amorphous SiO2 with 4.1 OH per 100 Å² of surface, reaction O-H* + Hf(MeCp)2Me2 → O-Hf(MeCp)2Me* + CH4 (Hf(MeCp)2Me2 = dimethylbis(methylcyclopentadienyl)hafnium) at a full inhibitor layer of bis(dimethylamino)dimethylsilane (bound by SiMe2(NMe2)2 + H* → SiC4H12N* + C2H7N; 2.1 per nm²), in-plane cell area 1.45 nm² | HSE06-D3(BJ)//r2SCAN+rVV10 (remark: not checked against measurements; one patch of a glass that a learned potential made; the slab has a lower form) | energy of the transition state with respect to the separated reactants 0.81 eV | surface reaction barrier starting from the adsorbed state 1.77 eV | inhibitor-induced shift in transition-state energy (inhibited minus uninhibited surface, each at its best site) 1.39 eV | ΔE_rxn (separated reactants → adsorbed products) -0.84 eV | overall reaction energy, separated reactants to separated products -0.98 eV